Simulation summary

BaPd8As4 in I4/m, no. 87 / r2SCAN / elastic stiffness constant C11 143 GPa / elastic stiffness constant C12 113 GPa / elastic stiffness constant C13 92.8 GPa / elastic stiffness constant C33 139 GPa / elastic stiffness constant C44 34.5 GPa / elastic stiffness constant C66 26.3 GPa
Sr3Co2Sn7 in Cmmm, no. 65 / r2SCAN / elastic stiffness constant C44 17.5 GPa / elastic stiffness constant C55 35.9 GPa / elastic stiffness constant C66 23.8 GPa
As2Se3 in P-3m1 / r²SCAN+rVV10 / elastic stiffness constant C11 112 GPa / elastic stiffness constant C12 30.4 GPa / elastic stiffness constant C13 16.5 GPa / elastic stiffness constant C33 46.5 GPa / elastic stiffness constant C44 11.4 GPa / elastic stiffness constant C14 -1.1 GPa
ZrNiAl2 in Cmcm, no. 63 / r2SCAN / elastic stiffness constant C11 248 GPa / elastic stiffness constant C12 59.4 GPa / elastic stiffness constant C13 126 GPa / elastic stiffness constant C22 258 GPa / elastic stiffness constant C23 86.2 GPa / elastic stiffness constant C33 199 GPa
CuNiS4 in C2/c, no. 15 / r²SCAN+rVV10 / elastic stiffness constant C11 187 GPa / elastic stiffness constant C12 26.8 GPa / elastic stiffness constant C13 27.6 GPa / elastic stiffness constant C22 15.3 GPa / elastic stiffness constant C23 19.5 GPa / elastic stiffness constant C33 198 GPa
BaRuAs in P4/nmm, no. 129 / r²SCAN+rVV10 / elastic stiffness constant C11 109 GPa / elastic stiffness constant C12 25.7 GPa / elastic stiffness constant C13 14.7 GPa / elastic stiffness constant C33 33.9 GPa / elastic stiffness constant C44 5.5 GPa / elastic stiffness constant C66 59.8 GPa
BiSnSe3 in P2_1/m, no. 11 / r²SCAN+rVV10 / elastic stiffness constant C46 5.3 GPa
BaSrRu2Ge2 in P4mm, no. 99 / r2SCAN / elastic stiffness constant C11 131 GPa / elastic stiffness constant C12 38.8 GPa / elastic stiffness constant C13 17.8 GPa / elastic stiffness constant C33 14.9 GPa / elastic stiffness constant C44 17.6 GPa / elastic stiffness constant C66 61.2 GPa